According to DFT (PBEsol), BiNa2RbBr6 [No. 146] has a total (electronic + ionic) dielectric constant of 7.9.
According to Stillinger-Weber (force field), zinc-blende CdSe [F-43m] (+2.4% biaxial strain in the (110) plane) has an energy relative to the unstrained structure of 10.56 meV per atom and an average in-plane stress (tensile positive) of 2.488 GPa.
At the DFT-LDA level, Cs3RbNa2As2 [P3m1] shows an effective mass of electrons of 0.15 m₀.
According to DFT (PBEsol), In6BAs7 [R3m] has a volume per atom of 26.2 Å3/atom.